DFT results

## Ru3Co3Ni2Al4 (P2/m, no. 10), (100) slab, 12.1 Å thick layer
r²SCAN results
density of electronic states g(E) within roughly 0.2 eV on either side of the Fermi level: 0.755 states/eV per atom
spin polarization near the Fermi level: -15.01 %
largest local magnetic moment (spin contribution): 1.627 μB

## IrSn2 (Fm-3m, no. 225), (311) slab, 3.8 Å thick layer
WC results
density of electronic states g(E) within roughly 0.2 eV on either side of the Fermi level: 0.639 states/eV per atom